First-principles data

r²SCAN predicts that Rb2CdGeSe4 in I-4 has a reciprocal of the direction-averaged inverse hole effective mass of 0.806 m_e.
TASK gives C6H4BCl3N2Se in C2/m (P = 4.5 GPa) (remark: doubtful) a reciprocal of the direction-averaged inverse hole effective mass of 1.857 m_e.
HSE12s predicts that Ra2Sr2SiGe in P-4m2 (remark: doubtful) has a reciprocal of the direction-averaged inverse hole effective mass of 0.529 m_e.
N12 gives Zr2SiGeO8 in Pmma a reciprocal of the direction-averaged inverse hole effective mass of 1.987 m_e.
mTASK gives PtN2 in Pa-3 (+1.5% uniaxial strain along [001]) (remark: doubtful) a reciprocal of the direction-averaged inverse hole effective mass of 0.229 m_e.
GGA-PBEsol predicts that Ti2NbVO8F2 in Cm (remark: doubtful) has a reciprocal of the direction-averaged inverse hole effective mass of 3.315 m_e.
MS1 gives BaTeBr in Immm (remark: doubtful) a reciprocal of the direction-averaged inverse hole effective mass of 1.063 m_e.
mBEEF predicts that RbKCdO2 in I4mm (remark: doubtful) has a reciprocal of the direction-averaged inverse hole effective mass of 2.541 m_e.
GGA-PBEsol predicts that Sb7O5F11 in C2 (remark: doubtful) has a reciprocal of the direction-averaged inverse hole effective mass of 3.526 m_e.
MS2 gives In2O3 in C2/m a reciprocal of the direction-averaged inverse hole effective mass of 1.202 m_e.
GGA-PBEsol predicts that ordered Si0.5Sn0.5 in I-4 (under biaxial strain of +1.6% in the (001) plane, other dimensions fixed) has a reciprocal of the direction-averaged inverse hole effective mass of 0.077 m_e, an energy relative to the unstrained structure of 5.762 meV atom⁻¹ and an average in-plane stress (tensile positive) of 2.110 GPa.
PBEsol+D3(BJ) predicts that Sr2Ca2AsBiO in I4mm (remark: doubtful) has a reciprocal of the direction-averaged inverse hole effective mass of 0.268 m_e.
vdW-DF-cx gives C3H9ISn in P21/m (remark: doubtful) a reciprocal of the direction-averaged inverse hole effective mass of 3.594 m_e.
DFT-LDA predicts that C7H5N in Pc (remark: doubtful) has a reciprocal of the direction-averaged inverse hole effective mass of 2.870 m_e.
r²SCAN predicts that CdZn4S2Se3 in R3m ((0001)-plane biaxial strain: -2.4%) has a reciprocal of the direction-averaged inverse hole effective mass of 0.341 m_e, an energy relative to the unstrained structure of 11.05 meV atom⁻¹ and an average in-plane stress (tensile positive) of -3.244 GPa.
GGA-PBEsol predicts that Al4ZrGeS10 in Amm2 ((100)-plane biaxial strain: +1%) has a reciprocal of the direction-averaged inverse hole effective mass of 0.509 m_e, an energy relative to the unstrained structure of 1.491 meV atom⁻¹ and an average in-plane stress (tensile positive) of 1.246 GPa.
r²SCAN predicts that Li8TeSe3O16 in P2 (remark: doubtful) has a reciprocal of the direction-averaged inverse hole effective mass of 3.444 m_e.
r²SCAN gives Be8CoIrAl2 in P-4m2 (P = 1.5 GPa) a reciprocal of the direction-averaged inverse hole effective mass of 0.300 m_e and a median energy of optical transitions of 3.013 eV.
MGGAC predicts that MgMnCl4 in P2/m (remark: doubtful) has a reciprocal of the direction-averaged inverse hole effective mass of 1.900 m_e.
vdW-DF2 gives Y3ScO6 in R-3 (remark: doubtful) a reciprocal of the direction-averaged inverse hole effective mass of 1.585 m_e.
BLYP predicts that Rb2SnSeTe in P21/m has a reciprocal of the direction-averaged inverse hole effective mass of 0.503 m_e.
OFR2 predicts that K2PdS2 in Cmc21 (remark: doubtful) has a reciprocal of the direction-averaged inverse hole effective mass of 1.662 m_e.
MS1 predicts that wurtzite BeO in P63mc (-2.4% uniaxial strain along [1-100]) has a reciprocal of the direction-averaged inverse hole effective mass of 1.105 m_e, an energy relative to the unstrained structure of 5.519 meV atom⁻¹ and a uniaxial stress (tension positive) of -10.30 GPa.
r²SCAN predicts that ScAlO3 in P21/m (remark: doubtful) has a reciprocal of the direction-averaged inverse hole effective mass of 2.259 m_e.